NbRh2Hg (I4/mmm), +1% biaxial strain in the (001) plane
functional: SevenNet-l3i5 (machine-learned potential)
remark: doubtful: it relaxed to a cell whose proportions differ from the given one's by over 8%
wavenumber of the lowest-lying optical phonon at the Brillouin zone centre (negative if imaginary): -59.29 cm-1

NaAcSbH (P-6m2), uniaxially strained by +1% along [0001]
functional: r²SCAN
wavenumber of the lowest-lying optical phonon at the Brillouin zone centre (negative if imaginary): 64.86 cm-1

O1-NiO2 (P-3m1)
functional: LDA+U
remark: doubtful: it relaxed to a cell whose proportions differ from the given one's by over 8%
wavenumber of the lowest-lying optical phonon at the Brillouin zone centre (negative if imaginary): 552.4 cm-1

hafnium tin antimonide (Hf<sub>2</sub>SnSb<sub>3</sub>) (P-4m2), (100) plane strained biaxially by +1.5%
functional: HSE06
wavenumber of the lowest-lying optical phonon at the Brillouin zone centre (negative if imaginary): 57.49 cm-1

La-Co-Al compound LaCoAl<sub>5</sub> (P4/mmm), under 3 GPa
functional: HSE06
wavenumber of the lowest-lying optical phonon at the Brillouin zone centre (negative if imaginary): 147.1 cm-1

GaSeI (P2<sub>1</sub>/m)
functional: PBEsol+D3(BJ)
remark: doubtful: it relaxed to a cell whose proportions differ from the given one's by over 8%
wavenumber of the lowest-lying optical phonon at the Brillouin zone centre (negative if imaginary): 40.13 cm-1

Heusler FeCo<sub>2</sub>Ga, uniaxially strained by -1.5% along [111]
functional: HSE06
wavenumber of the lowest-lying optical phonon at the Brillouin zone centre (negative if imaginary): 144.9 cm-1

CdGa<sub>4</sub>P<sub>4</sub>Se (R3m)
functional: PBEsol
wavenumber of the lowest-lying optical phonon at the Brillouin zone centre (negative if imaginary): 35.37 cm-1

Ga5PAsSb3 (R3m)
functional: r²SCAN
wavenumber of the lowest-lying optical phonon at the Brillouin zone centre (negative if imaginary): 37.54 cm-1

Ti-Zr-Sn-Bi compound TiZrSn<sub>2</sub>Bi<sub>2</sub> (P4mm)
functional: r²SCAN
wavenumber of the lowest-lying optical phonon at the Brillouin zone centre (negative if imaginary): 63.11 cm-1

HfCuP (P-6m2)
functional: PBEsol
wavenumber of the lowest-lying optical phonon at the Brillouin zone centre (negative if imaginary): 127.1 cm-1

15R-zinc(II) sulfide (R3m), (0001) plane strained biaxially by +0.8%
functional: PBEsol
wavenumber of the lowest-lying optical phonon at the Brillouin zone centre (negative if imaginary): 48.44 cm-1
mean electronic dielectric constant ε<sub>∞</sub>: 6.038
zero-frequency electronic refractive index (directional average): 2.457
birefringence (n<sub>e</sub> − n<sub>o</sub>): 0.008
experimental value: unstrained ZnS (phase not stated): electronic permittivity 5.13 (single crystal, square of refractive index extrapolated to long wavelength, prism refraction), refractive index 2.3 (visible spectrum); unstrained ZnS (wurtzite, P63mc): size of the birefringence 0.004 (single crystal, at 1400 nm)

Hg<sub>3</sub>S<sub>2</sub>Se (Imm2), same cell size and shape as Cd<sub>3</sub>S<sub>2</sub>Se
functional: Stillinger-Weber (force field)
wavenumber of the lowest-lying optical phonon at the Brillouin zone centre (negative if imaginary): 59.67 cm-1

Pt-Cu-Al compound Pt<sub>3</sub>CuAl<sub>2</sub> (P3m1), (0001) plane strained biaxially by +1.2%
functional: PET-MAD-S 1.6 (machine-learned potential)
wavenumber of the lowest-lying optical phonon at the Brillouin zone centre (negative if imaginary): 45.11 cm-1

Nb-Ni compound Nb<sub>3</sub>Ni<sub>2</sub> (I4/mmm)
functional: PBEsol
wavenumber of the lowest-lying optical phonon at the Brillouin zone centre (negative if imaginary): 98.14 cm-1

NbPdGeSi (Pmn21)
functional: r²SCAN
wavenumber of the lowest-lying optical phonon at the Brillouin zone centre (negative if imaginary): 92.34 cm-1

Cd<sub>2</sub>MgSTe<sub>2</sub> (Imm2)
functional: PBEsol
wavenumber of the lowest-lying optical phonon at the Brillouin zone centre (negative if imaginary): 33.02 cm-1
average lattice thermal conductivity at room temperature: 3.945 W/m-K
directionally averaged lattice thermal conductivity at room temperature without isotope scattering: 4.006 W/m-K

pyrochlore Lu<sub>2</sub>V<sub>2</sub>O<sub>7</sub> (Fd-3m)
functional: r²SCAN
wavenumber of the lowest-lying optical phonon at the Brillouin zone centre (negative if imaginary): -72.82 cm-1

iron cobalt platinum nitride (FeCo<sub>2</sub>PtN) (P4/mmm)
functional: PBEsol
wavenumber of the lowest-lying optical phonon at the Brillouin zone centre (negative if imaginary): 113.3 cm-1

SnGeSTe (Pm)
functional: rev-vdW-DF2
wavenumber of the lowest-lying optical phonon at the Brillouin zone centre (negative if imaginary): 51.59 cm-1

Hf<sub>2</sub>ZrS<sub>3</sub>Se<sub>3</sub> (P3m1)
functional: MACE-MPA-0+D3(BJ) (machine-learned potential)
wavenumber of the lowest-lying optical phonon at the Brillouin zone centre (negative if imaginary): 16.97 cm-1

ordered Si<sub>0.5</sub>Ge<sub>0.125</sub>Sn<sub>0.375</sub> (Cm), uniaxially strained by -3% along [100]
functional: SevenNet-l3i5 (machine-learned potential)
wavenumber of the lowest-lying optical phonon at the Brillouin zone centre (negative if imaginary): 72.29 cm-1

Ta-W-Mo compound TaWMo<sub>4</sub> (Cmmm), (010) plane strained biaxially by -3%
functional: PBEsol
wavenumber of the lowest-lying optical phonon at the Brillouin zone centre (negative if imaginary): 143.7 cm-1

Ga<sub>5</sub>AlPSb<sub>5</sub> (P3m1)
functional: PBEsol
wavenumber of the lowest-lying optical phonon at the Brillouin zone centre (negative if imaginary): 28.85 cm-1
average lattice thermal conductivity at room temperature: 13.84 W/m-K
phonon thermal conductivity κ<sub>ph</sub> in the plane normal to c at room temperature: 15.55 W/m-K
directionally averaged lattice thermal conductivity at room temperature without isotope scattering: 14.07 W/m-K

sodium potassium telluride (NaKTe) (F-43m)
functional: SevenNet-0 (machine-learned potential)
wavenumber of the lowest-lying optical phonon at the Brillouin zone centre (negative if imaginary): 91.30 cm-1

Sc-Pt-Zn compound ScPt<sub>2</sub>Zn<sub>3</sub> (P6/mmm)
functional: PBEsol
wavenumber of the lowest-lying optical phonon at the Brillouin zone centre (negative if imaginary): 33.09 cm-1
ab-plane electron-phonon resistivity at room temperature: 23.81 μΩ-cm
phonon-limited resistivity along the c axis at room temperature: 8.280 μΩ-cm
electron-phonon coupling constant λ: 0.511
mean free path of electrons at room temperature: 7.212 nm

Cd<sub>3</sub>ZnSe<sub>3</sub>Te (Cm)
functional: PBEsol
wavenumber of the lowest-lying optical phonon at the Brillouin zone centre (negative if imaginary): 28.54 cm-1

Y<sub>2</sub>Sc<sub>2</sub>Se<sub>3</sub>S (Pm)
functional: r²SCAN
wavenumber of the lowest-lying optical phonon at the Brillouin zone centre (negative if imaginary): 99.82 cm-1

Lu-Ni-In compound LuNi<sub>4</sub>In (F-43m)
functional: SevenNet-0 (machine-learned potential)
wavenumber of the lowest-lying optical phonon at the Brillouin zone centre (negative if imaginary): 99.02 cm-1

Ga2S3 (C2/m)
functional: LDA
wavenumber of the lowest-lying optical phonon at the Brillouin zone centre (negative if imaginary): 35.45 cm-1

FeCr2S4 (C2/m)
functional: PBEsol
wavenumber of the lowest-lying optical phonon at the Brillouin zone centre (negative if imaginary): 121.2 cm-1

Lu-Cu-Al compound Lu<sub>2</sub>CuAl<sub>3</sub> (Cm)
functional: MACE-MPA-0 (machine-learned potential)
wavenumber of the lowest-lying optical phonon at the Brillouin zone centre (negative if imaginary): 49.82 cm-1